First-principles data

| Crystal | Space group | observed | Method | K0 [GPa] |
|---|---|---|---|---|
| Sn(SeO3)2 (tin(IV) selenite) | P21/c, monoclinic | - | DFT-r2SCAN | 29 |
| Ni37O40 | I4/mmm, tetragonal | - | r2SCAN+U | 199 |
| Zr4Zn2O | Fd-3m, cubic | - | DFT-r2SCAN | 131 |
| PtCuGa4 | P4/mmm, tetragonal | - | DFT-PBEsol | 107 |
| Ca4Te3S | R3m, rhombohedral | - | DFT-r2SCAN | 29 |
| TiW3 | Fm-3m, cubic | - | DFT-r2SCAN | 262 |
| Ba4Cu2O7 | P21/c, monoclinic | - | r2SCAN+U | 89 |
| ZrRu2Au | P4/mmm, tetragonal | - | DFT-r2SCAN | 223 |
| TaAlB | Cmcm, orthorhombic | - | DFT-r2SCAN | 207 |
| Ni3S4 (trinickel tetrasulfide) | Fd-3m, cubic | - | DFT-r2SCAN | 102 |
| LuMnSi | Pnma | - | DFT-r2SCAN | 92 |
| PrZrN2 | R-3m, rhombohedral | - | DFT-r2SCAN | 198 |
| Fe3Co4Si | R-3m, rhombohedral | - | DFT-r2SCAN | 207 |
| NaIrGe2As | I4mm, tetragonal | - | DFT-r2SCAN | 87 |
| Li2VF5 | C2/c, monoclinic | - | r2SCAN+U | 60 |
| chalcopyrite ZnSnP2 | I-42d | bulk modulus = 69.4 GPa (chalcopyrite, 298 K) | DFT-r2SCAN | 74 |
| TlCrTeO6 | P-31c | - | r2SCAN+U | 152 |
| bixbyite-type Zr2ON2 | Ibca, orthorhombic | - | r2SCAN+rVV10 | 220 |
| CaLaN4 | P4/mmm | - | DFT-r2SCAN | 108 |
| Ag2Se | Pnma | - | r2SCAN+rVV10 | 74 |
| Y2AlTe | Cmcm, orthorhombic | - | r2SCAN+rVV10 | 67 |
| BaCaPb | Pnma | - | DFT-r2SCAN | 28 |
| KNd(SO4)2 | P-1, triclinic | - | r2SCAN+rVV10 | 58 |
| Bi5Cu4S10 | C2/m | - | DFT-PBEsol | 54 |